| compound | symmetry | theory | resistivity from phonons at 300 K (in the basal plane) [μΩ cm] | resistivity from phonons at 300 K (along c) [μΩ cm] | electron-phonon coupling constant λ | electrons' mean free path at 300 K [nm] |
|---|---|---|---|---|---|---|
| hexagonal In₃RhSc₃Si₂ | P6̄2m, no. 189 | r2SCAN | 34.14 | 39.41 | 0.243 | 9.256 |
| tetragonal MgZnPt₂Sr | I4̄m2, no. 119 | r2SCAN | 14.02 | 7.753 | 0.230 | 15.39 |